Simulation summary

We ran r2SCAN+rVV10 with HSE06 band edges on the Pt(111)/SnO2-terminated BaSnO3(001) (cubic perovskite type) interface and found that its electron barrier is 0.637 eV.

We ran r2SCAN+rVV10 with HSE06 band edges on monolayer PdSe2 on W(100) (remark: the sheet didn't stay whole; this method failed a lab check: a barrier's change between two contacts, against spectra) and found that its electron barrier is 0.943 eV and its hole barrier is 1.30 eV.

When TiNb3O6(10-11) with a Rh(110) overlayer is calculated with r2SCAN+rVV10 with HSE06 band edges (remark: this method failed a lab check: a barrier's change between two metals on one substrate), the electron barrier is 0.906 eV and the hole barrier is 0.443 eV.

When P-3m1 Sb2Te(0001) on F-43m SiGe(110) is calculated with r2SCAN+rVV10 with HSE06 band edges (remark: this method failed a lab check: a barrier's change between two metals on one substrate), the electron barrier is 0.703 eV and the hole barrier is 0.305 eV.

We ran r2SCAN+rVV10 with HSE06 band edges on the Ag(111)/PbWO4(001) (scheelite type) interface and found that its electron barrier is 1.13 eV.

When SrMg2Sb2(0001) with an Ir(111) overlayer is calculated with r2SCAN+rVV10 with HSE06 band edges (remark: this method failed a lab check: a barrier's change between two metals on one substrate), the electron barrier is 0.269 eV and the hole barrier is 1.03 eV.

When AgAuF4(110) with an Ir(110) overlayer is calculated with r2SCAN+rVV10 with HSE06 band edges (remark: this method failed a lab check: a barrier's change between two metals on one substrate), the electron barrier is 0.655 eV and the hole barrier is 1.65 eV.

When cubic CdS(110) with a TiO(201) overlayer is calculated with r2SCAN+rVV10 with HSE06 band edges (remark: this method failed a lab check: a barrier's change between two metals on one substrate), the electron barrier is 0.0965 eV and the hole barrier is 2.01 eV.